{"compound": "cubic Ca2NH", "space_group": "Fd-3m, cubic", "method": "r2SCAN", "energy of formation [eV per atom]": -0.95}
{"compound": "orthorhombic Pt5In2Ga", "space_group": "Pbam, orthorhombic", "method": "HSE06", "volume [Å³ per atom]": 16.2}
{"compound": "tetragonal Co4Cu5", "space_group": "I4/mmm, tetragonal", "method": "vdW-DF-C09", "net moment [μB per atom]": 0.71}
{"compound": "monoclinic Pb4Sn3S6Se", "space_group": "Cm, monoclinic", "system": "neutral Va_Pb center (site 1 of 4), 42-atom cell, from the pure elements", "method": "SCAN", "remark": "doubtful: it includes the strain energy of another functional's geometry", "defect formation energy [eV]": 1.35}
{"compound": "tetragonal Y4AsTe3", "space_group": "I4/mmm, tetragonal", "method": "PBEsol", "lowest optical phonon at the zone centre (negative if imaginary) [cm⁻¹]": 44.41}
{"compound": "(100) tetragonal ordered CdS0.8Se0.2 surface", "space_group": "I-4, tetragonal", "system": "18.6 Å film", "method": "LDA", "calculated band gap [eV]": 0.52}
{"compound": "tetragonal LiAlS2", "space_group": "I-42d, tetragonal", "method": "AM05", "mean electron mass [electron masses]": 0.43}
{"compound": "triclinic As2OS2", "space_group": "P1, triclinic", "system": "free-standing 2D crystal, 2 layers", "method": "r²SCAN+D3(BJ)", "hole mass (harmonic mean over directions) [m_e]": 1.857}
{"compound": "(110) tetragonal Rh2ZnGe surface", "space_group": "P4/mmm, tetragonal", "system": "6.4 Å film", "method": "HSEsol", "work function [eV]": 4.73}
{"compound": "orthorhombic Rb2Mn3Se4", "space_group": "Ibam, orthorhombic", "method": "PBEsol", "remark": "not the ground state", "largest spin moment on one atom [μB]": 4.323}
{"compound": "orthorhombic Sc3NiCu2", "space_group": "Cmmm, orthorhombic", "system": "neutral Sc_Ni center, 24-atom cell, from the pure elements", "method": "HSE06", "remark": "doubtful: it includes the strain energy of another functional's geometry", "defect formation energy [eV]": 2.52}
{"compound": "IrPt3Ge4", "space_group": "Pm", "system": "neutral Ir-on-Pt antisite (site 2 of 3), 32-atom cell", "method": "mBEEF", "density of states within about 0.4 eV of the Fermi level [states/eV per atom]": 0.261}
{"compound": "Mg3TiRh4", "space_group": "R-3m", "system": "(10-10) surface, 5.0 Å film", "method": "r2SCAN", "work function [eV]": 3.86}
{"compound": "CaPt3B", "space_group": "Pm", "method": "PBEsol", "density of states within about 0.4 eV of the Fermi level [states/eV per atom]": 0.343}
{"compound": "orthorhombic Mn2SnS4", "space_group": "Cmmm, orthorhombic", "system": "N_S center (5-fold site), 1 in 16", "method": "r²SCAN+rVV10", "remark": "doubtful", "net spin moment of the cell [μB]": 0.073, "largest spin moment on one atom [μB]": 4.384}
{"compound": "rhombohedral BaGe7As12", "space_group": "R-3, rhombohedral", "method": "SevenNet-l3i5 (machine-learned potential)", "elastic constant C44 [GPa]": 10.48, "highest zone-centre vibration of the computed cell [cm⁻¹]": 221.7, "Poisson's ratio (Hill average)": 0.300, "longitudinal speed of sound in a polycrystal [km/s]": 2.858, "transverse speed of sound in a polycrystal [km/s]": 1.529, "elastic Debye temperature [K]": 172.6}